Computed values

Compound & Space group & System & Theory & Remark & Net spin moment of the cell [μB] & Largest spin moment on one atom [μB] \\
\hline
PbPoMnO6 & P312 & neutral O interstitial, 27-atom cell & TM & doubtful & 7 & 2.591 \\